Simulation summary

ZnCuPtRh (F$\bar{4}$3m, no. 216) was studied in r2SCAN (remark: metallic, and in good metals electrons carry most of the heat), where its bulk over shear modulus equals 3.35, its longitudinal sound speed equals 4.66 km/s, its transverse sound speed equals 2.15 km/s, its mean sound speed equals 2.42 km/s, its Debye temperature equals 304 K and its minimum lattice thermal conductivity equals 0.89 W/(m K). Within r2SCAN, MnMoV$_{2}$B$_{4}$ (Pmm2, no. 25) is found to have a net magnetic moment of 0.00 μB per atom. Zr10Ga3Sb3 (P-62m) was studied in r2SCAN, where its mean interband ε2 from 800 to 2500 nm equals 30. Sc3Ru3Ge2P (P-62m) was studied in r2SCAN, where its mean interband ε2 from 800 to 2500 nm equals 11. FrSnAs (P63mc) was studied in r2SCAN+rVV10, where its energy above hull equals 12 meV/atom, its density equals 6.35 g/cm³ and its formation energy with spin-orbit coupling equals -0.458 eV/atom. Within r2SCAN, ZrNi4Pt (F-43m) is found to have a net magnetic moment of 0.22 μB per atom. Within r2SCAN+U, VTa$_{2}$O$_{6}$ (P4$_{2}$/mnm, no. 136) is found to have a gap slope with pressure of -11.7 meV/GPa, a calculated gap slope with log volume of 2.41 eV, a calculated least direct gap slope with log volume of 2.25 eV, a log moment slope with log volume of 0.27 and a hydrostatic bulk modulus of 206 GPa. Within HSE06, VZnNaCl$_{6}$ (P$\bar{3}$1c, no. 163) is found to have a calculated least direct gap of 2.83 eV. PdIr$_{4}$Ta$_{5}$ (P4/mmm, no. 123) was studied in r2SCAN, where its calculated band gap equals 0.00 eV. Pu$_{2}$YCs$_{3}$Se$_{6}$ (C2/m, no. 12) was studied in HSE06, where its calculated least direct gap equals 2.43 eV. Gd2CoGe2 (C2/m) was studied in r2SCAN (remark: metallic, and in good metals electrons carry most of the heat), where its bulk over shear modulus equals 1.41, its longitudinal sound speed equals 4.40 km/s, its transverse sound speed equals 2.66 km/s, its mean sound speed equals 2.94 km/s, its Debye temperature equals 320 K and its minimum lattice thermal conductivity equals 0.72 W/(m K). Within r2SCAN, GaCu$_{12}$Si$_{3}$ (P4/mmm, no. 123) (remark: metallic, and in good metals electrons carry most of the heat) is found to have a bulk over shear modulus of 2.50, a longitudinal sound speed of 5.51 km/s, a transverse sound speed of 2.81 km/s, a mean sound speed of 3.15 km/s, a Debye temperature of 413 K and a minimum lattice thermal conductivity of 1.2 W/(m K).